| crystal | space group | method | Bi EFG Vzz [10²¹ V/m²] | asymmetry parameter of the electric field gradient at the bismuth site | absolute value of the ²⁰⁹Bi quadrupole coupling eQV_zz/h [MHz] |
|---|---|---|---|---|---|
| Pb2Bi2O5 | C2/m, No. 12 | r2SCAN+rVV10 | -52.43 | 0.19 | 534.99 |